Within r2SCAN with HSE06 band edges, substitutional N on the S site in BaBiBS4 (space group C2/m) (Wyckoff position 8j (0.14, 0.25, 0.57), chemical potential limit giving the lowest defect formation energy) (remark: further charges may be stable) is found to have a formation energy with Fermi level in mid gap of 2.68 eV. The (110) surface of AgAlTeSe (space group Cc) (ending in Ag over Te and Ag, from the bulk band edges) was studied in HSE06 hybrid DFT, where its electron affinity equals 3.54 eV. Within r2SCAN meta-GGA, a (001) slab of Ba-Pt-Ga compound BaPt2Ga2 (space group P21/c) (a half layer of Ba termination above Pt) is found to have a tensile surface stress averaged over directions of 0.3 N/m. Within r2SCAN meta-GGA, the (01-1) surface of Ca4ZrTi3Si4O20 (space group P-1) (ending in O over O and Ca2Si2O2, from the bulk band edges) is found to have an electron affinity of 4.36 eV. A random solid solution of Pd1−xAux (x = 0.508) (space group Fm-3m) was studied in r2SCAN meta-GGA, where its mean nearest neighbour distances (Pd–Pd) equals 2.83 Å, its mean nearest neighbour distances (Pd–Au) equals 2.84 Å and its mean nearest neighbour distances (Au–Au) equals 2.87 Å. Substitutional N on the Te site in BaAl2Te4 (barium aluminum telluride) (space group P4/nbm) (in the growth environment that most promotes this defect) was studied in r2SCAN+rVV10 with HSE06 band edges (remark: further charges may be stable), where its formation energy with Fermi level at valence band top (charge 0) equals 3.68 eV and its formation energy with Fermi level at valence band top (charge -1) equals 4.28 eV. A (100) slab of Ho2ZnS4 (holmium zinc sulfide) (space group Pnma) (Ho termination above 2 S) was studied in r2SCAN meta-GGA, where its outer atoms move out from slab middle (Ho) equals -1.55 Å. a (110)-oriented orthorhombic SiSe2 surface (space group Ibam) (Se termination above Se and 2 Si, from the bulk band edges) was studied in r2SCAN+rVV10, where its ionization energy equals 5.84 eV. Within HSE06 hybrid DFT, substitutional Sr on the Ag site in TbErAg2Se4 (terbium erbium silver selenide) (space group Cmm2) (remark: 4f levels left out) is found to have a transition level above valence band (+1/0) of 1.80 eV and a transition level below conduction band (+1/0) of 0.02 eV. Ti and Zn on each other's sites in Ti3Zn3N (space group Fd-3m) (charge: 0) was studied in r2SCAN meta-GGA, where its energy to exchange two nearby atoms equals 3.15 eV. Substitutional La on the Ca site paired with substitutional La on the Ca site in cubic CaF2 was studied in r2SCAN meta-GGA (remark: the host may rearrange around La_Ca–La_Ca(-2); the host may rearrange around La_Ca(-1)), where its binding energy (positive if they attract) (La_Ca(-1) + La_Ca(-1) → La_Ca–La_Ca(-2)) equals 0.70 eV. The (110) surface of Fe3Ir (space group Fm-3m) (ending in Fe3Ir over Fe3Ir) was studied in r2SCAN meta-GGA, where its tensile surface stress averaged over directions equals 2.6 N/m. A (10-10) slab of SrPdAs (strontium palladium arsenide) (space group P63/mmc) (a half layer of Sr termination above PdAs) was studied in r2SCAN meta-GGA, where its outer atoms move out from slab middle (Sr) equals -0.37 Å. Within HSE06 hybrid DFT, the (001) surface of Cu3In2GaSe6 (space group C2) (ending in CuInSe2 over CuSe, from the bulk band edges) is found to have an electron affinity of 4.67 eV. lacunar spinel GaTa4Se8 was studied in r2SCAN meta-GGA, where its states at Fermi level with spin-orbit coupling equals 0.58 per eV per atom. A (100) slab of Sc-Pd-Zn compound Sc4Pd3Zn (space group P4/mmm) (a half layer of Sc termination above Pd3Zn) was studied in r2SCAN meta-GGA, where its work function equals 3.24 eV.